Calculated properties

With r2SCAN on r2SCAN+rVV10 geometries, we obtain for intact adsorbed HfCp2Cl2 on clean Mo(110) surface (coverage 0.89 × 10¹⁴ cm⁻²) (remark: at best metastable, as a reacted form is lower) a work function (WF) of the surface with the adsorbed species of 2.98 eV.
Calculations on reacted SiH2(NMe2)2 (split into C4H12N2Si (on O and Ru) and 2 × H (on Ru)) on Ru(0001), with a quarter layer of O in hcp hollows (2×2) (coverage 0.99 per nm²) with r2SCAN on r2SCAN+rVV10 geometries (remark: other products may be lower) yield a work function (WF) of the surface with the adsorbed species of 4.28 eV.
Calculations on reacted N2O (split into N2 (on Ir) and O (on Ir)) on Ir(111), with a quarter layer of O in fcc hollows (2×2) (coverage 0.98 per nm²) with r2SCAN on r2SCAN+rVV10 geometries (remark: other products may be lower) yield a work function (WF) of the surface with the adsorbed species of 5.80 eV.